Simulation summary

tetragonal Ti-Mn-Bi compound Ti4MnBi2 (I4/mcm) / r2SCAN / volume 20 Å^3/atom
monoclinic ZrTi4N (zirconium titanium nitride) (C2/c), molybdenum dissolved at low concentration / r2SCAN / solution energy of Mo relative to its pure element 0.43 eV / Mo solution enthalpy at saturation 0.70 eV / change in crystal volume on incorporating a single molybdenum impurity -7.6 Å³